{"compound": "NbSiAs", "space_group": "P4/nmm", "system": "(100) surface, 8.7 Å film", "method": "DFT (PBEsol)", "density of states within about 0.2 eV of the Fermi energy [states/eV per atom]": 0.496}
{"compound": "RuRhCo2", "space_group": "P4/mmm", "system": "(110) surface, 7.4 Å film", "method": "DFT (PBE)", "density of states within about 0.2 eV of the Fermi energy [states/eV per atom]": 1.691, "spin polarisation near the Fermi level [%]": -24.50, "largest on-site spin moment [Bohr magnetons]": 1.576}
{"compound": "NiCuAl3", "space_group": "P3m1", "method": "DFT (PBEsol)", "density of states within about 0.2 eV of the Fermi energy [states/eV per atom]": 0.198}
{"compound": "HfTa₂O₆", "space_group": "I4/mmm, #139", "method": "revPBE", "density of states within about 0.2 eV of the Fermi energy [states/eV per atom]": 0.978}
{"compound": "CaSb₂", "space_group": "P2₁/m, #11", "system": "(010) surface, 10.7 Å film", "method": "WC", "density of states within about 0.2 eV of the Fermi energy [states/eV per atom]": 0.538}
{"compound": "SnSi", "space_group": "Pmma", "system": "(100) surface, 8.5 Å film, hydrogen-capped", "method": "DFT (PBEsol)", "density of states within about 0.2 eV of the Fermi energy [states/eV per atom]": 0.044}
{"compound": "CoI₂", "space_group": "P-3m1, #164", "method": "DFT-LDA", "density of states within about 0.2 eV of the Fermi energy [states/eV per atom]": 0.891, "mean Fermi velocity ⟨vF⟩ [10⁵ m/s]": 2.347, "spin polarisation near the Fermi level [%]": 86.75, "largest on-site spin moment [Bohr magnetons]": 0.847}
{"compound": "theta-Al₂Cu", "space_group": "I4/mcm, #140", "system": "(101) surface, 9.4 Å film", "method": "DFT (PBEsol)", "density of states within about 0.2 eV of the Fermi energy [states/eV per atom]": 0.383}
{"compound": "MnNiAl₂", "space_group": "P4/mmm, #123", "system": "(110) surface, 4.0 Å film", "method": "DFT (PBEsol)", "density of states within about 0.2 eV of the Fermi energy [states/eV per atom]": 0.809, "spin polarisation near the Fermi level [%]": -34.57, "largest on-site spin moment [Bohr magnetons]": 3.126}
{"compound": "Au", "system": "(110) thin film, about 9 Å thick, with Ni for the outermost Au", "method": "DFT (PBEsol)", "density of states within about 0.2 eV of the Fermi energy [states/eV per atom]": 1.234, "spin polarisation near the Fermi level [%]": -67.92, "largest on-site spin moment [Bohr magnetons]": 0.579}
{"compound": "rocksalt ScS", "space_group": "Fm-3m, #225", "system": "(110) surface, 7.3 Å film", "method": "DFT (PBEsol)", "density of states within about 0.2 eV of the Fermi energy [states/eV per atom]": 0.552}
{"compound": "HfNiGeSi", "space_group": "P2₁/m, #11", "method": "DFT (PBE)", "density of states within about 0.2 eV of the Fermi energy [states/eV per atom]": 0.465}
{"compound": "Ta₃Ge₄Si₂", "space_group": "C2, #5", "method": "DFT (PBEsol)", "density of states within about 0.2 eV of the Fermi energy [states/eV per atom]": 0.393}
{"compound": "NbSeTe", "space_group": "P6₃mc, #186", "system": "atomically thin sheet, 1 layer", "method": "DFT-LDA", "density of states within about 0.2 eV of the Fermi energy [states/eV per atom]": 1.044}
{"compound": "C54 TiSi2", "space_group": "Fddd", "system": "(100) surface, 3.6 Å film", "method": "DFT (PBE)", "density of states within about 0.2 eV of the Fermi energy [states/eV per atom]": 0.661}
{"compound": "AuSn2", "space_group": "Pbca", "system": "(100) surface, 3.5 Å film", "method": "DFT (PBE)", "density of states within about 0.2 eV of the Fermi energy [states/eV per atom]": 0.453}
{"compound": "HfNbO₄", "space_group": "Pmmn, #59", "system": "(100) surface, 3.6 Å film", "method": "DFT (PBE)", "density of states within about 0.2 eV of the Fermi energy [states/eV per atom]": 0.214}
{"compound": "ordered Zr₀.₅Ti₀.₅Si₂", "space_group": "F222, #22", "system": "(110) surface, 4.2 Å film", "method": "DFT-LDA", "remark": "doubtful", "density of states within about 0.2 eV of the Fermi energy [states/eV per atom]": 0.454}
{"compound": "ordered NiGe₀.₅Si₀.₅", "space_group": "Pmc2₁, #26", "system": "(010) surface, 17.2 Å film", "method": "DFT (r2SCAN)", "density of states within about 0.2 eV of the Fermi energy [states/eV per atom]": 0.419}
{"compound": "LiCoAs", "space_group": "P4/nmm, #129", "system": "(100) surface, 9.4 Å film", "method": "DFT (PBE)", "density of states within about 0.2 eV of the Fermi energy [states/eV per atom]": 0.672}
{"compound": "CoAgSi₄", "space_group": "R-3m, #166", "system": "(11-20) surface, 3.8 Å film", "method": "DFT (PBE)", "density of states within about 0.2 eV of the Fermi energy [states/eV per atom]": 0.599}
{"compound": "NiSi", "system": "(010) thin film, about 8 Å thick, with Pt for the outermost Ni", "method": "DFT (PBE)", "density of states within about 0.2 eV of the Fermi energy [states/eV per atom]": 0.216}
{"compound": "Al", "system": "(111) surface, 7.0 Å film", "method": "WC", "remark": "doubtful", "density of states within about 0.2 eV of the Fermi energy [states/eV per atom]": 0.333}
{"compound": "HfNi₂GaAs", "space_group": "I4mm, #107", "system": "(100) surface, 3.8 Å film", "method": "DFT (PBE)", "density of states within about 0.2 eV of the Fermi energy [states/eV per atom]": 0.581}
{"compound": "TaW", "space_group": "Cmmm, #65", "system": "(100) surface, 6.5 Å film", "method": "DFT (PBE)", "density of states within about 0.2 eV of the Fermi energy [states/eV per atom]": 1.534}
{"compound": "Ta2VC3", "space_group": "I4/mmm", "system": "(110) surface, 8.8 Å film", "method": "DFT (PBE)", "density of states within about 0.2 eV of the Fermi energy [states/eV per atom]": 0.481}
{"compound": "AlCu", "space_group": "P-6m2, #187", "system": "(11-20) surface, 13.8 Å film", "method": "DFT (PBE)", "density of states within about 0.2 eV of the Fermi energy [states/eV per atom]": 0.249}
{"compound": "α-Zr", "system": "(0001) surface, 7.7 Å film", "method": "DFT (PBE)", "density of states within about 0.2 eV of the Fermi energy [states/eV per atom]": 1.770}
{"compound": "rocksalt TaC", "system": "(001) surface, 9.0 Å film", "method": "DFT (PBE)", "density of states within about 0.2 eV of the Fermi energy [states/eV per atom]": 0.324}
{"compound": "FePt₂Ni₂", "space_group": "R-3m, #166", "method": "DFT (PBEsol)", "density of states within about 0.2 eV of the Fermi energy [states/eV per atom]": 1.135, "spin polarisation near the Fermi level [%]": -47.42, "largest on-site spin moment [Bohr magnetons]": 2.713}
{"compound": "rhombohedral LaCuO₃", "system": "(11-20) surface, 5.5 Å film", "method": "DFT (PBEsol)", "density of states within about 0.2 eV of the Fermi energy [states/eV per atom]": 0.593}
{"compound": "TiTaRu₂", "space_group": "Fm-3m, #225", "method": "r²SCAN+rVV10", "remark": "doubtful", "density of states within about 0.2 eV of the Fermi energy [states/eV per atom]": 0.781}